First-principles data

Mg₈Ir₂Au (112) in C2/m, no. 12, Mg termination above Mg₆Ir₂Au by r²SCAN -> surface formation energy 1.05 J m⁻²
YAgSe₂ in P2₁2₁2₁, no. 19, Br_Se, at (0.23, 0.59, 0.73), Wyckoff 4a by HSE -> (+/0) thermodynamic transition level above the valence band edge 2.01 eV, donor ionization energy (+/0) 0.05 eV